We ran LAK on r²SCAN geometries on a Zn atom (bonded to 4 O; 2.70 Å from the defect) (the lower in coupling of 2 such) at interstitial H (charge +1; as a hydroxyl; nearest metals Zn at 2.7 Å, Zn at 2.7 Å, Zn at 2.7 Å, Zn at 3.5 Å and In at 3.8 Å) in amorphous InGaZnO4 of low density (5.24 g/cm³) (remark: such values missed their lab check; a learned potential made the glass) and found that its C_Q(⁶⁷Zn) is -23.5 MHz.